Calculated properties

Task: estimate the optB86b-vdW result for a parallel bilayer of WSi<sub>2</sub>N<sub>4</sub> midway between AbBcBbA BcCaCcB and AbBcBbA CaAbAaC stacking (out-of-plane pressure of 8 GPa, stacking labeled bottom to top, anions in uppercase) (remark: not checked against measurements).
Answer: energy (enthalpy) relative to AbBcBbA BcCaCcB stacking 39.08 meV per unit cell and interlayer spacing between the facing atomic planes 2.645 Å